MgVO2 (Fd-3m) was studied in r2SCAN+U and HSE06, where its strongest infrared line equals 441 cm-1, its strongest infrared line's intensity equals 1079 km/mol, its total infrared intensity equals 2237 km/mol and its highest polar longitudinal frequency equals 657 cm-1.
Within r2SCAN+rVV10 and r2SCAN, C6H6Li2O6 (C2/m) is found to have a strongest infrared line of 3514 cm-1, a strongest infrared line's intensity of 3724 km/mol, a total infrared intensity of 15666 km/mol and a highest polar longitudinal frequency of 3566 cm-1.
Ba2In5As5 (Pnma) was studied in r2SCAN+rVV10 and r2SCAN, where its strongest infrared line equals 169 cm-1, its strongest infrared line's intensity equals 848 km/mol, its total infrared intensity equals 3370 km/mol and its highest polar longitudinal frequency equals 216 cm-1.
Nb2Ir2GaSb (I-42d) was studied in r2SCAN, where its strongest infrared line equals 203 cm-1, its strongest infrared line's intensity equals 1626 km/mol, its total infrared intensity equals 2672 km/mol and its highest polar longitudinal frequency equals 263 cm-1.
LaMnSbO (P4/nmm) was studied in r2SCAN and HSE06, where its strongest infrared line equals 274 cm-1, its strongest infrared line's intensity equals 1546 km/mol, its total infrared intensity equals 3013 km/mol and its highest polar longitudinal frequency equals 501 cm-1.
C12H6KN4O2S (P2_1/m) was studied in r2SCAN+rVV10 and HSE06, where its strongest infrared line equals 1124 cm-1, its strongest infrared line's intensity equals 1380 km/mol, its total infrared intensity equals 4451 km/mol and its highest polar longitudinal frequency equals 3204 cm-1.
Sr4OF6 (P4_2/nmc) was studied in r2SCAN, where its strongest infrared line equals 238 cm-1, its strongest infrared line's intensity equals 731 km/mol, its total infrared intensity equals 2898 km/mol and its highest polar longitudinal frequency equals 461 cm-1.
Mg4B6O12S (I-43m) was studied in r2SCAN, where its strongest infrared line equals 875 cm-1, its strongest infrared line's intensity equals 13285 km/mol, its total infrared intensity equals 20699 km/mol and its highest polar longitudinal frequency equals 1157 cm-1.
Within r2SCAN and HSE06, Gd3CuSnS7 (P6_3) is found to have a strongest infrared line of 197 cm-1, a strongest infrared line's intensity of 848 km/mol, a total infrared intensity of 4708 km/mol and a highest polar longitudinal frequency of 394 cm-1.
K2ZrF6 (C2/c) was studied in r2SCAN, where its strongest infrared line equals 447 cm-1, its strongest infrared line's intensity equals 588 km/mol, its total infrared intensity equals 2294 km/mol and its highest polar longitudinal frequency equals 565 cm-1.
Within r2SCAN, monoclinic AgSbS2 (C2/c) is found to have a strongest infrared line of 278 cm-1, a strongest infrared line's intensity of 288 km/mol, a total infrared intensity of 1158 km/mol and a highest polar longitudinal frequency of 336 cm-1.
Within r2SCAN, BaY2PdO5 (P4/mbm) is found to have a strongest infrared line of 597 cm-1, a strongest infrared line's intensity of 1430 km/mol, a total infrared intensity of 7274 km/mol and a highest polar longitudinal frequency of 710 cm-1.
Within r2SCAN and HSE06, InB4O7 (Pmn2_1) is found to have a strongest infrared line of 739 cm-1, a strongest infrared line's intensity of 1755 km/mol, a total infrared intensity of 13072 km/mol and a highest polar longitudinal frequency of 1320 cm-1.
Within r2SCAN+U and HSE06, MgNi4O8 (R-3m) is found to have a strongest infrared line of 559 cm-1, a strongest infrared line's intensity of 3367 km/mol, a total infrared intensity of 7204 km/mol and a highest polar longitudinal frequency of 684 cm-1.
MgSb2O4 (P4_2/mbc) was studied in r2SCAN, where its strongest infrared line equals 564 cm-1, its strongest infrared line's intensity equals 1427 km/mol, its total infrared intensity equals 4952 km/mol and its highest polar longitudinal frequency equals 730 cm-1.
Bi3Al5O12 (Ia-3d) was studied in r2SCAN, where its strongest infrared line equals 414 cm-1, its strongest infrared line's intensity equals 3733 km/mol, its total infrared intensity equals 18849 km/mol and its highest polar longitudinal frequency equals 800 cm-1.
Within r2SCAN+rVV10 and r2SCAN, YbI2 (P-3m1) is found to have a strongest infrared line of 98 cm-1, a strongest infrared line's intensity of 115 km/mol, a total infrared intensity of 135 km/mol and a highest polar longitudinal frequency of 134 cm-1.
Within r2SCAN, olivine-type Mg2SiS4 (Pnma) is found to have a strongest infrared line of 251 cm-1, a strongest infrared line's intensity of 487 km/mol, a total infrared intensity of 3386 km/mol and a highest polar longitudinal frequency of 594 cm-1.
Within r2SCAN, Sr2GaNbO6 (I4/m) is found to have a strongest infrared line of 238 cm-1, a strongest infrared line's intensity of 3296 km/mol, a total infrared intensity of 11531 km/mol and a highest polar longitudinal frequency of 759 cm-1.
Within r2SCAN, Ca2HfO4 (Pbca) is found to have a strongest infrared line of 260 cm-1, a strongest infrared line's intensity of 1072 km/mol, a total infrared intensity of 6376 km/mol and a highest polar longitudinal frequency of 681 cm-1.
BaPr2MnS5 (I4/mcm) was studied in r2SCAN and PBEsol+U, where its strongest infrared line equals 129 cm-1, its strongest infrared line's intensity equals 964 km/mol, its total infrared intensity equals 4336 km/mol and its highest polar longitudinal frequency equals 403 cm-1.
15R-ZnS (R3m) was studied in r2SCAN, where its strongest infrared line equals 275 cm-1, its strongest infrared line's intensity equals 341 km/mol, its total infrared intensity equals 530 km/mol and its highest polar longitudinal frequency equals 343 cm-1. In the lab, ZnS (zincblende, F-43m) shows a zone-centre LO phonon of 350 cm⁻¹.
Within r2SCAN, calcium ferrite-type MgAl2O4 (Pnma) is found to have a strongest infrared line of 438 cm-1, a strongest infrared line's intensity of 1275 km/mol, a total infrared intensity of 5340 km/mol and a highest polar longitudinal frequency of 901 cm-1.
Sr3MgSiN4 (Pnna) was studied in r2SCAN, where its strongest infrared line equals 647 cm-1, its strongest infrared line's intensity equals 1393 km/mol, its total infrared intensity equals 8552 km/mol and its highest polar longitudinal frequency equals 790 cm-1.
CaB12H12 (C2/c) was studied in r2SCAN, where its strongest infrared line equals 2577 cm-1, its strongest infrared line's intensity equals 1459 km/mol, its total infrared intensity equals 5723 km/mol and its highest polar longitudinal frequency equals 2650 cm-1.
Within r2SCAN, Ca2YNbO6 (P2_1/c) is found to have a strongest infrared line of 350 cm-1, a strongest infrared line's intensity of 1468 km/mol, a total infrared intensity of 12334 km/mol and a highest polar longitudinal frequency of 726 cm-1.
In2P2O7 (P2_1/c) was studied in r2SCAN, where its strongest infrared line equals 1161 cm-1, its strongest infrared line's intensity equals 1353 km/mol, its total infrared intensity equals 7918 km/mol and its highest polar longitudinal frequency equals 1254 cm-1.
Within r2SCAN+U and HSE06, Ca2MnVO7 (Cm) is found to have a strongest infrared line of 815 cm-1, a strongest infrared line's intensity of 2455 km/mol, a total infrared intensity of 10358 km/mol and a highest polar longitudinal frequency of 994 cm-1.
Cs3BiSe3 (P2_13) was studied in r2SCAN+rVV10 and r2SCAN, where its strongest infrared line equals 175 cm-1, its strongest infrared line's intensity equals 226 km/mol, its total infrared intensity equals 595 km/mol and its highest polar longitudinal frequency equals 198 cm-1.
Within r2SCAN+rVV10 and r2SCAN, AlGeTe3 (P-31m) is found to have a strongest infrared line of 204 cm-1, a strongest infrared line's intensity of 1156 km/mol, a total infrared intensity of 1373 km/mol and a highest polar longitudinal frequency of 301 cm-1.
Within r2SCAN+rVV10 and PBEsol+U, CrSiTe3 (R-3) is found to have a strongest infrared line of 364 cm-1, a strongest infrared line's intensity of 303 km/mol, a total infrared intensity of 456 km/mol and a highest polar longitudinal frequency of 368 cm-1.
La3BiO4Se3 (Amm2) was studied in r2SCAN, where its strongest infrared line equals 256 cm-1, its strongest infrared line's intensity equals 2697 km/mol, its total infrared intensity equals 9465 km/mol and its highest polar longitudinal frequency equals 499 cm-1.